{"compound": "Na2CaP4O12", "space_group": "#125", "method": "PBEsol ΔSCF", "Stokes shift of Ce(III) luminescence [eV]": 0.09}
{"compound": "Sr(H2PO2)2", "space_group": "#15", "method": "PBEsol ΔSCF", "Stokes shift of Ce(III) luminescence [eV]": 0.28}